DFT results

1. Sr₅Ir₃O₁₂ (space group P6̄2m): HSE06 maximum magnitude of the atomic-sphere moment μ(Ir) 0.78 Bohr magnetons, maximum magnitude of the atomic-sphere moment μ(O) 0.18 Bohr magnetons
2. FeTe₃O₇Cl (space group P2₁/c): HSE06 maximum magnitude of the atomic-sphere moment μ(Fe) 3.88 Bohr magnetons, maximum magnitude of the atomic-sphere moment μ(O) 0.16 Bohr magnetons
3. MnIrO4 (space group Cmmm): HSE06 maximum magnitude of the atomic-sphere moment μ(Mn) 3.12 Bohr magnetons, maximum magnitude of the atomic-sphere moment μ(Ir) 0.67 Bohr magnetons, maximum magnitude of the atomic-sphere moment μ(O) 0.18 Bohr magnetons
4. LaMo₃(BO₃)₄ (space group R32): HSE06 maximum magnitude of the atomic-sphere moment μ(Mo) 1.74 Bohr magnetons
5. GdMoO4 (space group I41/amd): HSE06 maximum magnitude of the atomic-sphere moment μ(Gd) 6.89 Bohr magnetons, maximum magnitude of the atomic-sphere moment μ(Mo) 0.44 Bohr magnetons
6. CaY₃Ti₄O₁₂ (space group P1): HSE06 maximum magnitude of the atomic-sphere moment μ(Ti) 0.66 Bohr magnetons
7. SrCrSn₂F₈ (space group Pmmm): HSE06 maximum magnitude of the atomic-sphere moment μ(Cr) 3.24 Bohr magnetons
8. Ag₃RhBr₂F₆ (space group C2/m): HSE06 maximum magnitude of the atomic-sphere moment μ(Rh) 0.56 Bohr magnetons, maximum magnitude of the atomic-sphere moment μ(Ag) 0.28 Bohr magnetons, maximum magnitude of the atomic-sphere moment μ(Br) 0.15 Bohr magnetons